Computed values

Formula  Symmetry  System  Theory  Remark  Result
Hf₅Co₂Te₂  Cmcm, No. 63  (001) surface plane  RPBE  -  adsorption energy of H by RPBE -0.55 eV
Ti₄TaMo  C2/m, No. 12  (310) surface plane  r2SCAN  -  work function 4.36 eV
beta-SrGe(PO₄)₂  -  -  HSE06  -  calculated band gap 6.55 eV
CaNiSb₂  P4/nmm, No. 129  -  r2SCAN  -  energy of the cheapest swap of two unlike atoms 1.50 eV
GdMgIn  P6̄2m, No. 189  -  r2SCAN+rVV10  the magnetic order is undecided  largest atomic moment 7.23 μB; magnetisation 0.00 T; size of the spin polarisation at Fermi level 0.00 %; lead of parallel spins over the best other order -32 meV per magnetic atom
clinopyroxene magnesium metagermanate  -  (110) surface plane  r2SCAN+rVV10  -  surface energy 1.19 J/m2
Ca₁₂V₇ReO₃₂  P1, No. 1  -  r2SCAN  the magnetic order is undecided  net moment 0.04 μB/atom
YCr(BO₃)₂  R3̄, No. 148  -  r2SCAN  the magnetic order is undecided  largest atomic moment 2.46 μB; magnetisation 0.00 T; lead of parallel spins over the best other order 0.0 meV per magnetic atom
Cu₂CdGeSeS₃  Cm, No. 8  interstitial H atom  the study of a defect (r2SCAN, against HSE06's band edges)  -  defect's formation energy in mid-gap, under the growth that favours it 1.59 eV
HgCd₁₅Zn₁₆Se₃₂  I4̄m2, No. 119  -  HSEsol  -  volume 25.0 Å³/atom
Al₂BiP  I4̄2d, No. 122  Be on the Al site  the study of a defect (r2SCAN+rVV10, against HSE06's band edges)  -  defect's formation energy in mid-gap, under the growth that favours it 0.66 eV
Sr₃Ga₄O₉  P1̄, No. 2  -  HSE06 with spin-orbit coupling where it matters, over all directions  -  mean electron mass 0.39 m_e